Computed values

Within DFT (r2SCAN), YTa7O19 (yttrium heptatantalate) [#188] is found to have an ε_inf of 5.06, a frequency of the lowest Γ-point optical mode of 42 cm-1 and an ω_max(Γ) with LO–TO splitting of 991 cm-1.
Zn2GeO4 [P4122] was studied in hybrid DFT (HSE06), where its ε_inf equals 3.69, its frequency of the lowest Γ-point optical mode equals 112 cm-1 and its ω_max(Γ) with LO–TO splitting equals 733 cm-1.
Within DFT (r2SCAN), melilite-type Ca2ZnGe2O7 is found to have an ε_inf of 3.13, a frequency of the lowest Γ-point optical mode of -71 cm-1 and an ω_max(Γ) with LO–TO splitting of 868 cm-1.
Within HSE06, on the structure from r²SCAN, Gd2Mo3O12 [P-421m] is found to have an ε_inf of 3.13.
α-strontium metasilicate [#15] was studied in DFT (r2SCAN), where its ε_inf equals 2.64, its frequency of the lowest Γ-point optical mode equals 89 cm-1 and its ω_max(Γ) with LO–TO splitting equals 1148 cm-1.
La2Bi4O9 [P21/c] was studied in DFT (r2SCAN), where its ε_inf equals 4.92, its frequency of the lowest Γ-point optical mode equals 12 cm-1, its ω_max(Γ) with LO–TO splitting equals 609 cm-1 and its mean infrared-active phonon frequency equals 62 cm-1.
IrSi7O16 [#5] was studied in HSE06, on the structure from r²SCAN, where its ε_inf equals 2.41.
CaWO4 [I41/a] was studied in r²SCAN+U, where its ε_inf equals 3.60, its frequency of the lowest Γ-point optical mode equals 84 cm-1 and its ω_max(Γ) with LO–TO splitting equals 924 cm-1. In the lab, it shows an electronic permittivity of 3.75 (scheelite, along c).
antiferroelectric orthorhombic lead hafnate was studied in hybrid DFT (HSE06), where its ε_inf equals 5.14, its frequency of the lowest Γ-point optical mode equals 27 cm-1 and its ω_max(Γ) with LO–TO splitting equals 805 cm-1.